First-principles data

compound	space group	case	functional	ionisation energy [eV]
GeC (germanium carbide)	-	2D sheet	PBE+SOC	4.82
ScNbO4 (scandium niobate)	I41/a, #88	(0 0 1) surface plane, 8.0 Å film	GGA-PBE	7.59
pyrite platinum diphosphide(0 0 1) slab	-	5.7 Å film	HSE	5.82
GaBO2S	Ima2	(010) surface, 13.5 Å film	GGA-PBE	6.22